First-principles data

With r2SCAN, we obtain for a Si dangling bond (backed by three Si) with As in place of the Si near the interface of HfO2 on Si(001) (0.6 Å into the Si from interface 1, the upper (001) face of Si against HfO2) (remark: one site in one model; not checked against measurements) a passivation reaction energy (negative if exothermic) exchanging atoms with grey As and Si (Fermi level at mid-gap of Si) of -1.36 eV.